DFT results

[r²SCAN] amorphous form of InGaZnO4, O atom (bonded to 2 Ga and 2 Zn; 3.32 Å from the defect) at interstitial H (charge +1; as a hydroxyl; nearest metals Ga at 2.4 Å, In at 2.6 Å, Ga at 2.8 Å, Ga at 2.9 Å and Zn at 3.0 Å) (remark: such values missed their lab check; a learned potential made the glass; includes a lasting rearrangement of the glass): ¹⁷O quadrupole coupling constant (C_Q) = 3.60 MHz, η (EFG) = 0.41